Calculated properties

ordered Sn0.25Si0.75 (C2), on the lattice of GeSi3
functional: r2SCAN
mean nearest-neighbour (NN) spacing: 2.354 Å
average of the 4 shortest interatomic distances from the Sn site: 2.570 Å